{"formula": "Ga2Sr3P4", "sg": "C2/c", "case": "antisite P on the Ga sublattice (P(Ga))", "xc": "HSE", "(2+/0) CTL above the VBM [eV]": 0.60, "(2+/0) CTL below the CBM [eV]": 1.17, "(0/2-) CTL above the VBM [eV]": 1.44, "(0/2-) CTL below the CBM [eV]": 0.34}
{"formula": "chalcopyrite SnZnP2", "case": "H in an interstitial position (H(i))", "xc": "r2SCAN with HSE06 band edges", "(+/-) CTL above the VBM [eV]": 1.14, "(+/-) CTL below the CBM [eV]": 0.54}